Calculations on Ba2Sb2O7 (Imma) with r2SCAN+D3(BJ) yield an ε_∞ (isotropic average) of 3.983 and a mean long-wavelength refractive index of 1.996.

Calculations on KSnSeS2 (P1) with r2SCAN yield an ε_∞ (isotropic average) of 5.052 and a mean long-wavelength refractive index of 2.248.

Calculations on MgZn7S6O2 (P3m1) with PBEsol yield an ε_∞ (isotropic average) of 5.758, a mean long-wavelength refractive index of 2.400 and an extraordinary minus ordinary refractive index of 0.052.

Calculations on Fr3OBr (P63/mmc) with PBEsol yield an ε_∞ (isotropic average) of 3.831 and a mean long-wavelength refractive index of 1.957.

With r2SCAN, we obtain for CsRbNa4Cu2S4 (Cmmm) an ε_∞ (isotropic average) of 3.443 and a mean long-wavelength refractive index of 1.855.

Calculations on Sn2OFI (Cmme) with r2SCAN yield an ε_∞ (isotropic average) of 6.362 and a mean long-wavelength refractive index of 2.522.

Calculations on the potassium thallium indium bromide KTlInBr3 (Imm2) with r2SCAN yield an ε_∞ (isotropic average) of 4.043 and a mean long-wavelength refractive index of 2.011.

Calculations on Pb2Mg2S3Se (Pmm2) with PBEsol (remark: doubtful) yield an ε_∞ (isotropic average) of 6.319 and a mean long-wavelength refractive index of 2.514.

With PBEsol, we obtain for LiScAlBiO6 (R3) (under uniaxial strain of +3% in the [1-100] direction, other dimensions fixed) (remark: doubtful) an ε_∞ (isotropic average) of 5.365 and a mean long-wavelength refractive index of 2.316.

Calculations on the cesium indium telluride CsInTe2 (I-4m2) with PBEsol (remark: doubtful) yield an ε_∞ (isotropic average) of 7.311, an average κ_L at room temperature of 1.160 W m⁻¹ K⁻¹, an in-plane (⊥ c) lattice thermal conductivity at room temperature of 1.363 W m⁻¹ K⁻¹, a c-axis lattice thermal conductivity at room temperature of 0.753 W m⁻¹ K⁻¹, an orientation-averaged phonon thermal conductivity at room temperature for isotopically pure material of 1.167 W m⁻¹ K⁻¹ and a mean long-wavelength refractive index of 2.704.

Calculations on chalcopyrite CuGaTe2 with PBEsol+U (remark: doubtful) yield an ε_∞ (isotropic average) of 11.97 and a mean long-wavelength refractive index of 3.460. In experiments on it, the electronic permittivity is 8 (chalcopyrite, from refractive index squared) and the refractive index is 3.3 (chalcopyrite).

With PBEsol, we obtain for the rubidium lithium cadmium oxide RbLiCdO2 (C2/m) (+3% (001) biaxial strain, out-of-plane dimension fixed) (remark: doubtful) an ε_∞ (isotropic average) of 3.963 and a mean long-wavelength refractive index of 1.991.